First-principles data

TmWO4Cl (P-1) was studied in r²SCAN, where its average on-site harmonic force constant for thulium equals 203 N/m, its average on-site harmonic force constant for tungsten equals 1055 N/m, its average on-site harmonic force constant for oxygen equals 286 N/m and its average on-site harmonic force constant for chlorine equals 71 N/m.
Lu2BaO4 (Pnma, #62) was studied in r²SCAN, where its average on-site harmonic force constant for barium equals 133 N/m, its average on-site harmonic force constant for lutetium equals 231 N/m and its average on-site harmonic force constant for oxygen equals 144 N/m.
Within r²SCAN, Sr4NaSb3O12 (P21/c, #14) is found to have an average on-site harmonic force constant for sodium of 103 N/m, an average on-site harmonic force constant for strontium of 109 N/m, an average on-site harmonic force constant for antimony of 573 N/m and an average on-site harmonic force constant for oxygen of 193 N/m.
bismuth oxide fluoride (BiOF) (Pnma, #62) was studied in r²SCAN+rVV10, where its average on-site harmonic force constant for bismuth equals 203 N/m, its average on-site harmonic force constant for oxygen equals 155 N/m and its average on-site harmonic force constant for fluorine equals 49 N/m.
Within r²SCAN+U, manganese(II) sulfite (MnSO3) (R-3, #148) is found to have an average on-site harmonic force constant for manganese of 119 N/m, an average on-site harmonic force constant for sulfur of 677 N/m and an average on-site harmonic force constant for oxygen of 269 N/m.
Within r²SCAN, dimanganese arsenide (Mn2As) (P4/nmm, #129) is found to have an average on-site harmonic force constant for manganese of 91 N/m and an average on-site harmonic force constant for arsenic of 129 N/m.
NiZnF6 (R-3, #148) was studied in r²SCAN+U, where its average on-site harmonic force constant for zinc equals 164 N/m, its average on-site harmonic force constant for nickel equals 715 N/m and its average on-site harmonic force constant for fluorine equals 159 N/m.
Within r²SCAN+rVV10, HgCdTe2 (P-4m2) is found to have an average on-site harmonic force constant for mercury of 62 N/m, an average on-site harmonic force constant for cadmium of 76 N/m and an average on-site harmonic force constant for tellurium of 104 N/m.